DFT results

Compound, Space group, Functional, Remark, net magnetization [μB/atom]
cubic SnPtCa, F-43m, PBE, -, 0.00
CaEr4Sn4Te11, C2/m, r2SCAN, 4f moments left out, 0.00
trigonal sodium hexafluorohafnate, P-3m1, r2SCAN, -, 0.00
orthorhombic erbium monosilicide, Cmcm, r2SCAN, 4f moments left out, 0.00